DFT results

| compound | symmetry | case | theory | electronic density of states near the Fermi level (within about 0.2 eV) [states/eV per atom] | spin polarization P close to the Fermi level [%] | maximum spin magnetic moment on a single atom [μ_B] |
|---|---|---|---|---|---|---|
| Hf4VCN4 | R3m | lattice fixed to that of Hf4ZrCN4 | TPSS | 0.486 | 45.59 | 1.639 |
| Mn3Co3Sn2 | Amm2 | -2% (001) biaxial strain | PBEsol | 1.231 | -32.59 | 2.256 |